First-principles data

- MoS2, sheet: PBE cell parameter a 3.183 angstrom, mean nearest-neighbor separation 2.412 angstrom, vertical distance between the top and bottom atoms 3.125 angstrom, average distance d_avg from S to the 3 nearest atoms 2.412 angstrom
- ordered In0.5Al0.5Sb (11-20) (space group P3m1), 4.5 Å slab: HSE06@PBE VBM depth below vacuum 5.48 eV